Calculated properties

formula, space group, system, functional, mean NN distance [Å], mean Ga-site bond distance (CN = 4) [Å]
Ga₃AsSb₂, "Imm2, orthorhombic", at the lattice parameters of In₃AsSb₂, r²SCAN, 2.703, 2.776